Ba₃Ni₂O₅F₂ (space group I4/mmm, No. 139); PBE+U; enthalpy of formation: -2.48 eV/atom
InAl₅As₂Sb₄ (space group P3m1, No. 156); r2SCAN; density ρ: 4.351 g/cc; nearest-neighbor distance averaged over all atoms: 2.581 Å; length of lattice vector a: 4.306 Å; cell parameter along the c axis: 21.07 Å; ⟨dNN⟩ (Al site, 4-fold coordination): 2.626 Å
WMoS₂Se₂ (space group Pm, No. 6), (001) biaxial strain, ε = -1.5%; PBE+D3(BJ); cell volume per atom: 18.2 Å³/atom
Ba₂BiTaO₆ (space group P2₁/c, No. 14); MACE-MPA-0+D3(BJ) (machine-learned potential); enthalpy of formation: -2.67 eV/atom
TaNbP₂ (space group Pc, No. 7), Pc atomic arrangement with 38% mixed pairs; PBEsol; enthalpy of formation: -1.07 eV/atom
MgZr₂N₃I (space group P4/mmm, No. 123); PET-OMAD-S (machine-learned potential); cell volume per atom: 15.1 Å³/atom
FePt2Ni (space group P3m1); LAK (remark: doubtful: it includes the strain energy of another functional's geometry); enthalpy of formation: -0.10 eV/atom
RuCoNiAl₆ (space group P3m1, No. 156); PBE; density ρ: 4.455 g/cc; nearest-neighbor distance averaged over all atoms: 2.460 Å; length of lattice vector a: 4.052 Å; cell parameter along the c axis: 9.975 Å; mean radius of the first coordination shell around the aluminum site: 2.686 Å
ScLuO₃ (space group R3̄c, No. 167); SevenNet-0+D3(BJ) (machine-learned potential); bulk modulus B: 138 GPa
PdPtSn₈ (space group C222, No. 21); PBE; cell volume per atom: 25.4 Å³/atom
TaNbC (space group P-3m1), +0.75% biaxial strain in the (11-20) plane; PBE (remark: without LO-TO splitting); ω_max(Γ): 629 cm^-1
ScInGa₂O₆ (space group P3̄m1, No. 164); PBEsol; average electron effective mass: 0.30 m_0
Ag₂I₃ (space group R3̄c, No. 167), under an applied pressure of 4.5 GPa; PET-MAD-S 1.6 (machine-learned potential); cell volume per atom: 28.5 Å³/atom
Cu4In3GaO8 (space group P2/m), +3% uniaxial strain along [100]; LDA (remark: doubtful: the gap is so narrow that the bands may be inverted); hole eff. mass (directional harmonic avg.): 1.476 m_0
Mo2SSe3 (space group P-3m1), P-3m1 order with 5% unlike pairs; PET-OMat-S+D3(BJ) (machine-learned potential); energy per atom referenced to the P3m1 atomic arrangement: 1.240 meV per atom
Li₂SrGeS₄ (space group I4̄2m, No. 121), (001) biaxial strain, ε = +0.8%; LDA; out-of-plane strain normal to (001): -0.777 %